| crystal | symmetry | theory | mean Bader charge on strontium atoms [e] | mean Bader charge on rhodium atoms [e] | mean Bader charge on aluminum atoms [e] |
|---|---|---|---|---|---|
| hexagonal Sr2RhAl3 | P63/mmc | r2SCAN | 1.23 | -2.50 | 0.01 |